First-principles data

Calculations on Ti_Rh in cubic RhAl (rhodium aluminide) (Pm-3m) with RPBE (remark: it's magnetic in only some functionals) yield a m_loc(Ti defect), sign relative to the total moment of the cell of 0.99 μ_B.

With PBEsol, we obtain for Ti_Ru in cubic RuSi (ruthenium monosilicide) (Pm-3m) (remark: it's magnetic in only some functionals) a m_loc(Ti defect), sign relative to the total moment of the cell of 0.00 μ_B.

With RPBE, we obtain for Ti_Au in cubic Au (gold) (Fm-3m) (remark: it's magnetic in only some functionals) a m_loc(Ti defect), sign relative to the total moment of the cell of 0.00 μ_B.